trigonal InPtS4 (P3) by r2SCAN+rVV10 -> ΔEf -0.5 eV per atom